DFT results

When the reaction C4H12NSi* + H2O → C4H13NOSi + H* at a full inhibitor layer of bis(dimethylamino)dimethylsilane (bound by SiMe2(NMe2)2 + H* → SiC4H12N* + C2H7N; 1.8 per nm²) on a-Al2O3 (7.2 OH/nm²) (1.11 nm² of surface per supercell) is calculated with rev-vdW-DF2//r²SCAN+rVV10 (remark: r2SCAN+rVV10 missed its lab check on layers' densities and losses; one patch of a glass that a learned potential made; the slab has a lower form), the energy change of reaction from isolated reactants to adsorbed products is 0.42 eV, the energy of the separated products relative to the separated reactants is 1.11 eV, the overall reaction energy, separated reactants to separated products (annealed surface) is 0.93 eV and the desorption energy of the gaseous by-product is 0.69 eV.
When the reaction AlCl3 → AlCl2* + Cl* on bare Cu(111) (0.88 nm² cell) is calculated with rev-vdW-DF2//r²SCAN+rVV10 (remark: not checked against measurements), the energy change of reaction from isolated reactants to adsorbed products is -1.11 eV.
When the reaction O-H* + Hf(MeCp)2Me(OMe) → O-Hf(MeCp)2Me* + MeOH (Hf(MeCp)2Me(OMe) = methoxo(methyl)bis(methylcyclopentadienyl)hafnium) on a-SiO2 (4.1 OH/nm²) (1.45 nm² of surface per supercell) is calculated with ωB97M-V//r²SCAN+rVV10 (remark: not checked against measurements; one patch of a glass that a learned potential made; the reference surface relaxed to a lower form; the slab has a lower form), the energy change of reaction from isolated reactants to adsorbed products is -1.42 eV, the energy of the separated products relative to the separated reactants is -1.25 eV and the desorption energy of the gaseous by-product is 0.17 eV.
We ran r²SCAN+rVV10 on the reaction P (adatom) + Ge (top layer) → P (top layer) + Ge (adatom) (an adatom's exchange into the top layer) on unpassivated, adsorbate-free Ge(001) surface, 2×1 (slab model with a 2.56 nm² lateral cell) (remark: not checked against measurements) and found that its energy change of the reaction is -0.13 eV.
We ran r²SCAN+rVV10 on the reaction Ru(dmbd)(CO)3 → Ru(dmbd)(CO)2* + CO (Ru(dmbd)(CO)3 = tricarbonyl(2,3-dimethylbutadiene)ruthenium) on a-TiO2 (4.1 OH/nm²) (1.46 nm² of surface per supercell) (remark: not checked against measurements; one patch of a glass that a learned potential made) and found that its energy change of reaction from isolated reactants to adsorbed products is 0.34 eV, its energy of the separated products relative to the separated reactants is 0.63 eV and its desorption energy of the gaseous by-product is 0.29 eV.
When the reaction OMe* → O* + CH3* (ligand's decomposition on a metal; following MeOH → OMe* + H) on adsorbate-free Rh(111) (slab model with a 0.99 nm² lateral cell) is calculated with RPBE//r²SCAN+rVV10 (remark: not checked against measurements; its electronic state is in doubt; r2SCAN+rVV10's magnetism here may be an artefact), the energy change of the reaction is 0.10 eV and the reaction energy for forming the product at the most favourable site found is -0.02 eV.
When the surface reaction CH3OH_ads → CH2OH_ads + H_ads on Mo(110) with 2.7 × 10¹⁴ cm⁻² of preadsorbed CH2CHCH2 (slab area 1.12 × 10⁻¹⁴ cm² per cell) is calculated with RPBE//rev-vdW-DF2 (remark: not checked against measurements), the ΔrE for separately adsorbed species is -0.06 eV.
When the elementary step *Si2H6 + *Cl → *SiH3SiH2 + *HCl on the Si-terminated (011) surface of IrSi (b < a < c setting) is calculated with RPBE//rev-vdW-DF2 (remark: not checked against measurements; an adsorbate has partly split), the ΔrE for separately adsorbed species is -0.49 eV.